DFT results

PBE+D3(BJ) predicts that ordered MoS1.25Se0.75 (Pm) has a calculated bandgap of 0.64 eV.
WC predicts that MoAsP (Cm) (remark: doubtful: it includes the strain energy of another functional's geometry) has a formation energy referenced to the C2/m phases of MoP2 and MoAs2 of 23.64 meV atom⁻¹.
PBEsol predicts that the (001) surface of rock-salt InN (Fm-3m) (14.1 Å film) has an average DOS within approximately ±0.2 eV of the Fermi level of 0.085 states/eV per atom.
r2SCAN gives a 2D slab of SnGeTeSe (remark: doubtful) a valence band maximum below the vacuum level of 4.00 eV.